Q: What does r2SCAN give for P13C2 (R-3m)?
A: The ρ_calc is 2.667 g/cc, the average distance from each atom to its closest neighbor is 1.961 Å, the lattice parameter a is 8.258 Å, the cell parameter along the c axis is 13.50 Å and the mean distance between the P site and its first-shell neighbors is 2.595 Å.

Task: estimate the PBEsol result for SrPdIn (Pnma).
Answer: ρ_calc 7.100 g/cc, average distance from each atom to its closest neighbor 2.922 Å, lattice parameter a 7.523 Å, length of lattice vector b 4.532 Å, cell parameter along the c axis 8.475 Å and ⟨dNN⟩ (Pd site, 9-fold coordination) 3.038 Å

Task: estimate the r2SCAN result for vanadium aluminium carbide (V2AlC) (R-3m).
Answer: ρ_calc 4.838 g/cc, average distance from each atom to its closest neighbor 2.199 Å, lattice parameter a 2.895 Å, cell parameter along the c axis 19.99 Å and smallest separation between any vanadium atom and another atom 2.005 Å
Experiment gives V2AlC (P63/mmc) a density of 4.81 g/cm³ (polycrystal).

Q: What does HSE06+D3 give for C6H4BrPO2 (P1) (at 2 GPa)?
A: The ρ_calc is 2.169 g/cc, the average distance from each atom to its closest neighbor is 1.233 Å and the ⟨dNN⟩ (P site, 3-fold coordination) is 1.879 Å.